Q: What does HSE06, of the electrons alone, at long wavelengths give for Gd2MgZrO6 (space group R3)?
A: The double refraction is 0.050 and the optical index n is 1.972.

Task: estimate the DFT-r2SCAN result for K12BaY13SbS25 (space group P1).
Answer: formation energy -2.16 eV per atom

Task: estimate the DFT-r2SCAN result for tetragonal TaGaSb (space group P4/nmm, no. 129).
Answer: formation energy -0.17 eV per atom

Task: estimate the DFT-r2SCAN result for PdHf4Zr3O16 (space group P1).
Answer: modulus of rigidity 96 GPa and E 250 GPa

Q: What does DFT-r2SCAN give for tetragonal CsPt5Ga8 (space group P4/mmm, no. 123)?
A: The atomic volume is 20.5 Å3/atom.

Task: estimate the DFT-r2SCAN result for triclinic Er2ZrNi2 (space group P-1, no. 2).
Answer: calculated density 8.94 g/cm^3 and electronic density of states at the Fermi level N(EF) 0.858 per eV per atom

Q: What does r2SCAN+rVV10 give for SnGe3(SeO3)8 (space group R-3)?
A: The formation energy is -1.18 eV per atom.

Task: estimate the DFT-r2SCAN result for orthorhombic Ca2Ge (space group Pnma, no. 62).
Answer: bulk modulus K 38 GPa